formula & space group & functional & theoretical band gap Eg [eV] & expt. \\
\hline
tetragonal TlInSe₂ & - & hybrid DFT (HSE06) & 1.2 & band gap 1.1 eV \\
Cs₃Ge₃As & R3m & hybrid DFT (HSE06) & 1.8 & - \\
Mg₈TcCd₈Sn₁₅As₃₂ & P4̄ & r2SCAN+rVV10 & 0.4 & - \\
lutetium copper aluminum silicide (Lu₃Cu₃AlSi₂) & Cmc2₁ & DFT (r2SCAN) & 0.0 & - \\
LaSiTe₃ & R3̄ & hybrid DFT (HSE06) & 1.7 & - \\
PbAs₂O₆ & P6₃/mcm & G0W0 with spin-orbit coupling & 4.7 & - \\
LiScSiO4 & Pnma & hybrid DFT (HSE06) & 6.7 & - \\
Ge3SiO8 & P3121 & hybrid DFT (HSE06) & 5.8 & - \\